DFT results

r2SCAN+rVV10 gives Mg2In2S5 in R3m a ⟨V_Bader⟩(Mg) of 6.3 Å³, a ⟨V_Bader⟩(In) of 16.9 Å³ and a ⟨V_Bader⟩(S) of 32.3 Å³. r2SCAN predicts that NiRh2Pt5 in Fmmm has a DOS at E_F of 1.05 per eV per atom. r2SCAN+U gives Ba2Ac2Mn4O11 in Cmmm a hole eff. mass (a direction) of 0.28 m0 and a hole effective mass along [001] of 4.8 m0. r2SCAN+rVV10 predicts that the 121Sb nuclear gamma resonance (NGR) spectrum of Na3Ba3SbAs2 in P-62m has an isomer shift (IS) at the Sb site relative to InSb of 1.27 mm/s, a Sb quadrupole coupling constant of 2.49 mm/s, a zz component of the Sb electric-field-gradient tensor in its principal axis system of -5.69 ×10²¹ V/m² and a Sb quadrupolar asymmetry parameter η_Q of 0.00. r2SCAN predicts that Cs4Cd2PbSn in Amm2 has a cell volume per atom of 47.4 Å^3/atom. r2SCAN predicts that Zr10MnSb5 in I422 has a calculated energy gap including spin-orbit interaction of 0.00 eV. r2SCAN predicts that Ca2Pd7Si4 in Pmn2_1 has a cell volume per atom of 16.8 Å^3/atom. r2SCAN gives KAsF6 in R-3 a single-crystal elastic constant C15 of -0.6 GPa. r2SCAN predicts that Cu3Au4Ga in Cmmm has a Ga 4p PDOS per atom integrated over occupied states of 2.4 and a normalized first moment of the occupied Ga 4p projected density of states about E_F of -3.89 eV. r2SCAN predicts that Hf3TaC4 in R-3m has an incompressibility of 269 GPa. r2SCAN gives Li8AuIn2 in R-3m a plasma frequency of 5.03 eV, a √⟨v_F²⟩ of 7.54 ×10⁵ m/s, a bulk resistivity × electron mean free path of 15.5 ×10⁻¹⁶ Ω m², a min. plasma freq. of 4.05 eV, a max. plasma freq. of 5.45 eV and an electrical resistivity times electron mean free path (ρ·λ) for transport along the best axis of 13.1 ×10⁻¹⁶ Ω m². r2SCAN predicts that Np(P2S6)2 in I4_1/a has an average electron effective mass of 45.00 m0. r2SCAN gives V6WGe in Amm2 an ε″ (interband, 3 eV) of 25 and an ε″ (interband, 5 eV) of 12. r2SCAN predicts that Co2Ni5Pd in Immm has a shortest Co–Ni distance of 2.36 Å and a nearest-neighbour Pd–Pd distance of 2.50 Å. r2SCAN gives Mg2Ni2Sn in Immm a reflectance dip wavelength of 510 nm and a dip reflectance of 48 %. r2SCAN gives Ag5CuS3 in C2/m a calculated VBM–CBM gap of 0.00 eV.